crystal  symmetry  system  theory  remark  result
SiO2 in a low-density amorphous state  -  one H2 molecule, at one cell's limiting aperture, a ring window of 8 Si and 8 O atoms, centered 2.79 Å from the closest atom of the undeformed glass, nearest contact H–O 2.58 Å  transition-state theory on r2SCAN+rVV10  not checked against measurements; the glass is a bond-switching model; may be far too high, as there is hardly a barrier; uncertain by an order of magnitude or more; a real film may be far more permeable  log10 of that cell's dilute-gas permeability in mol/(m s Pa) at 25 °C -12.1; log10 of that cell's dilute-gas permeability in mol/(m s Pa) at 200 °C -12.1; log10 of that cell's dilute-gas permeability in mol/(m s Pa) at 400 °C -12.0; log10 of that cell's dilute-gas permeability in mol/(m s Pa) at 900 °C -11.8
Si2CN4 (silicon carbodiimide nitride)  Aea2, No. 41  C-site Al (Al_C)  DD-RSH-CAM  -  dNN(Al–N) at q = +3 1.88 Å; off-center displacement of Al (charge state +3) 2.88 Å; dNN(Al–N) at q = +1 1.75 Å; off-center displacement of Al (charge state +1) 1.02 Å; dNN(Al–N) at q = 0 1.66 Å; off-center displacement of Al (charge state 0) 1.00 Å
F-adsorbed Cu(110) (θ = 22.3 F/nm², initially adsorbate-free surface)  -  cell area 0.72 nm²  r2SCAN+rVV10  a rebuilt layer, which a real surface needn't reach  mean Bader charge before modification of surface Cu bonded to 1 F of the added atoms 0.00 e; mean Bader charge of surface Cu bonded to 1 added F, after modification 0.20 e; avg. Cu-Cu back bond length, surface before modification, intact bonds, surface Cu with 1 added F 2.522 Å; mean bond distance from surface Cu carrying 1 added F to its back-bonded Cu neighbours, intact bonds, after modification 2.514 Å
Si (elemental silicon)  -  N-As pair (N_i–As_Si), charge +1, spin 1/2, about C1 symmetry, nucleus: Si with 4 Si at 2.36 to 2.45 Å, 5.67 Å from the atom with the most spin  DFT-HSE06  this charge is never the stable one; the isotropic part lacks core polarization  smallest-magnitude principal value of the ²⁹Si hyperfine tensor -80.4 MHz; median-magnitude eigenvalue of A(²⁹Si) -81.3 MHz; ²⁹Si A-tensor eigenvalue of greatest magnitude -102 MHz
bare Mo(110)  -  ordered monolayer of the alkyne C14H26 (R-C≡CH → RCC* + ½ H2, R = dodecyl), 4.77 molecules per nm², 1 per cell  BEEF-vdW on rev-vdW-DF2 geometries  not checked against measurements  reaction energy per molecule relative to the uncoated surface and gas-phase molecules (negative = favorable) -3.67 eV; bare-surface work function Φ0 4.79 eV
bare anatase TiO2(101)  -  etch step *TiF + HF(g) → *TiF-F + H (on 1 O) (HF splitting its H-F bond; once the site has reacted with 1 HF), 1.16 nm² cell  RPBE//r2SCAN+rVV10  not checked against measurements  ΔE_ads before reaction (negative if bound) -0.22 eV; ΔE from the separated reactants to the product 0.36 eV
a-InGaZnO4 at a low density of 5.53 g/cm³  -  In atom (neighbours O at 2.06, 2.10, 2.13, 2.14 and 2.40 Å; nearest metal Ga at 3.22 Å), defect-free, melt-quenched sample 6  r2SCAN ΔSCF  not checked against measurements; a learned potential made the glass  ΔEB(In 3d) with respect to the pristine-film In average 0.06 eV
the aqueous equilibrium [SiF3(OH)3]²⁻ + HF ⇌ [SiF4(OH)2]²⁻ + H2O  -  -  r2SCAN-D4/SMD//B3LYP-D4 with 12 explicit outer waters  not checked against measurements, and ωB97M-V/SMD's mean absolute error on binding constants is 1.8 log units  common logarithm of the reaction equilibrium constant at 25 °C 5.0
isolated neutral S–Xe atom pair  -  lowest electronic state obtained, classical binary collision, repulsive part of the potential only, energy in the centre-of-mass frame  scalar-relativistic MP2  not checked against measurements  transport cross section at 100 eV 4.74 Å²; transport cross section at 300 eV 2.80 Å²; transport cross section at 1000 eV 1.38 Å²
clean surface of HfO2 in the amorphous phase  -  surface Hf atom (bonded to 5 O; 1.9 Å below the surface's top heavy atom; one of 3 alike)  r2SCAN ΔSCF on r2SCAN+rVV10 geometries  its lab check passed, but had no case like this; one small patch, and a learned potential made the glass; less sure for a transition metal in a compound  ΔEB(Hf 4f7/2) relative to the substrate line 0.17 eV; Hf 4f7/2 core-level shift excluding final-state screening, relative to the same line of the substrate -0.02 eV; final-state term of ΔEB(Hf 4f7/2) relative to the substrate peak 0.19 eV
Si0.5Ge0.5(100)-(2×1) with one H per dimer atom, after substituting I for 3.3 H per nm²  -  removal of one surface atom as SiI4(g), cell area 1.23 nm²  RPBE//r2SCAN+rVV10  not checked against measurements; an upper bound; one random arrangement of the alloy  minimum removal energy over the sites sampled, any ligands coming from the surface 4.15 eV
Si substituting for one Cu atom at a depth of 3.5 Å in Al-terminated θ-CuAl2(001)  -  -  rev-vdW-DF2  run without spin, though it may be magnetic  vertical position of Si above the clean surface's outermost atoms -3.46 Å; Si displacement from the ideal lattice site 0.01 Å; minimum Si–Cu interatomic distance 2.37 Å; minimum Si–Al interatomic distance 2.66 Å; q_Bader(Si) -1.78 e; Δr_max (host atoms) 0.11 Å